Computed values

crystal, space group, method, result
orthorhombic CaAg2SiSe4, I222, DFT (PBEsol), "Voigt–Reuss–Hill shear modulus 10.76 GPa; Hill-averaged Young's modulus 29.83 GPa; Poisson's ratio (Voigt–Reuss–Hill average) 0.387; speed of sound (longitudinal, polycrystalline) 3.302 km s⁻¹; transverse acoustic velocity vT in polycrystalline form 1.420 km s⁻¹; Debye temperature derived from elastic moduli 167.2 K"
TlCdInI6, P312, MACE-MPA-0 (machine-learned potential), Voigt–Reuss–Hill shear modulus 3.03 GPa; Hill-averaged Young's modulus 8.23 GPa; elastic constant C11 21.04 GPa; elastic constant C12 12.61 GPa; elastic constant C13 7.16 GPa; elastic constant C33 8.01 GPa